Crystal	Symmetry	Case	Method	Remark	Result
chlorinated m-HfO<sub>2</sub>(-111) with 2.3 on-top Cl and 6.9 bridge-site Cl per nm²	-	recoil ejection of HfCl from the surface, kick along the outward normal to the group HfCl as a whole, which has 5 Hf-O and 1 Hf-Cl bonds to the surface and whose Hf lies 2.30 Å below the highest atom, 1.31 nm² cell at 0 K, one trajectory after a recoil of 22.82 eV	r2SCAN molecular dynamics	-	potential energy gain after 13.02 fs 1.38 eV; potential energy gain after 23.43 fs 2.78 eV; potential energy gain after 36.77 fs 4.75 eV; potential energy gain after 51.66 fs 7.12 eV; potential energy gain after 67.17 fs 10.03 eV; potential energy gain after 85.72 fs 12.54 eV
β-Si3N4(0001) with 6.0 NH2 and 6.0 NH per nm²	-	etch step (*N)Si(OH)3 + H2O(g) + NH3(g) → *NH + NH3(g) + Si(OH)4(g) (H2O breaking the last Si-N back bond, with NH3 as the proton's relay; once the site has reacted with 2 H2O), 1.50 nm² cell	r2SCAN+rVV10	not checked against measurements	reaction energy at infinite separation of both reactants and products -0.10 eV
AlN	-	Sc–H complex (Sc<sub>Al</sub>–H<sub>i</sub>), charge +1	DFT (r2SCAN)	such values missed their lab check	initial-state contribution to the N 1s XPS binding-energy shift from the pristine crystal, averaged over 2 atoms 3.3 Å from the defect centre 0.62 eV
wurtzite GaN	P63mc	Pt on Ga's site, charge -1, spin 1, about C3v symmetry, nucleus: Pt with 4 N at 2.09 to 2.18 Å, part of the defect and with the most spin	hybrid DFT (HSE06)	transition-metal guests' couplings missed their lab check; much of the isotropic part may be the PAW potential's error; the orbital term is left out, and may be large	¹⁹⁵Pt hyperfine A-tensor eigenvalue closest to zero -491 MHz; intermediate-magnitude principal value of the ¹⁹⁵Pt hyperfine tensor -491 MHz; principal component of A(¹⁹⁵Pt) with the largest absolute value -741 MHz; core-polarization term of ¹⁹⁵Pt A<sub>iso</sub> -980 MHz
diamond cubic Si	Fd-3m	Pt on Si's site next to Zn on Si's site, charge -1, spin 1/2, about Cs symmetry, nucleus: Zn with 3 Si at 2.35 to 2.37 Å and 1 Pt at 2.54 Å, part of the defect, 2.54 Å from the atom with the most spin	DD-PBE0 on HSE06 geometries	sensitive to the k-mesh; rough, as it's sensitive to the k-mesh; the isotropic part lacks core polarization	isotropic hyperfine coupling constant of ⁶⁷Zn -8.50 MHz; ⁶⁷Zn anisotropic hyperfine constant b (A∥ = a + 2b) 2.17 MHz
amorphous mixed oxide of indium, gallium and zinc in the atomic proportions 4:1:1	-	In atom (bonded to 6 O; 2.90 Å from the defect) at an O vacancy with one H 3.5 Å away (charge -1; as H on metal; the missing O was bonded to 2 In and 1 Ga; the metals nearest to the vacant site are In at 1.7 Å, In at 1.8 Å, In at 2.1 Å, In at 3.0 Å and In at 3.6 Å)	DFT (r2SCAN)	not checked against measurements; a learned potential made the glass; it may ionize in a larger cell; metals trap two of the electrons, and in HSE06 such forms are almost never as stable as charge +1; without the cell's charged background, about 0.2 eV higher per unit of positive charge; with the core hole its sign may differ	In 1s BE shift (initial state only) vs. mean In BE of the defect-free film 0.52 eV; In 1s binding energy shift without final-state effects, relative to the same atom in the absence of the defect 0.17 eV
tetragonal Ta<sub>4</sub>N<sub>5</sub>	I4/m, tetragonal	Fe interstitial defect (Fe<sub>i</sub>)	DFT (r2SCAN)	not checked against measurements	heat of solution of Fe from bulk iron 1.89 eV
the reaction CH3CHNCH3* → CH3CNCH3* + H* on Al-terminated NiAl(100)	-	-	rev-vdW-DF2	-	r(C···H) of the scissile bond in the transition structure 1.49 Å; TS imaginary mode frequency with a frozen slab (absolute value) 688 1/cm; transition-state net Bader charge of the adsorbate -1.54 e; zero-point energy contribution to the forward activation barrier -0.15 eV